Computed values

transition-state theory on optB88-vdW//r2SCAN+rVV10 (no better than guessing on published processes) predicts that the initial uptake of Co(CO)3(NO) with no inhibitor on uncovered TiN(100) compared with amorphous SiO2 having an OH density of 4.1 nm⁻² (precursor pressure at the surface 10 Pa) (remark: r2SCAN+rVV10 missed its lab check on sticking probabilities; first steps on ideal surfaces, not a film's selectivity; one patch of a glass that a learned potential made; the slab has a lower form; this approach missed its lab check on selectivity; uptake on TiN(100) may be too high) has a log₁₀ of the uptake selectivity ratio, TiN(100) over SiO2, at 150 °C of 10.9, a log₁₀ of the uptake selectivity ratio, TiN(100) over SiO2, at 250 °C of 9.5 and a log₁₀ of the uptake selectivity ratio, TiN(100) over SiO2, at 350 °C of 8.5.